compound; space group; case; functional; result; observed
CsH2AsO4; P21/m; -; GGA-PBEsol; "mean electronic relative permittivity 2.604; long-wavelength refractive index (mean over directions) 1.614"; CsH2AsO4 (I-42d): refractive index 1.57 (single crystal, in the basal plane)
manganese aluminate spinel; -; Fe_Mn, 1 in 8; r²SCAN; "net spin moment of the cell 1 μB; largest spin moment on one atom 3.946 μB"; -